First-principles data

[DD-RSH-CAM] MgZnSe2 in P-4m2, Mo on Zn's site, an ordered alloy: d_min(Mo–Se), q = +2 = 2.43 Å, Mo off-site displacement, q = +2 = 0.01 Å, d_min(Mo–Se), q = +1 = 2.50 Å, Mo off-site displacement, q = +1 = 0.17 Å, d_min(Mo–Se), q = 0 = 2.59 Å, Mo off-site displacement, q = 0 = 0.04 Å
[r2SCAN+rVV10] orthorhombic Sb2Se3 in Pnma, orthorhombic, interstitial Mo atom (Mo_i): d_min(Mo–Se), q = -4 = 2.60 Å